Compound & System & Theory & Length of its Si-Si bond to the surface (before the kick) [Å] & Mean Si-F bond length within the group (before the kick) [Å] & Group Bader charge q_Bader before recoil [e] \\
\hline
H-terminated Si(100)-(2×1) (one H per dimer atom) after addition of 3.4 HF per nm² & recoil ejection of SiF3 from the surface, 1.18 nm² cell, 0 K, initial velocity along the outward normal given to the whole SiF₃ unit, which is anchored by 1 Si-Si bond and whose Si sits 1.08 Å below the top atom & r2SCAN & 2.33 & 1.59 & -0.36 \\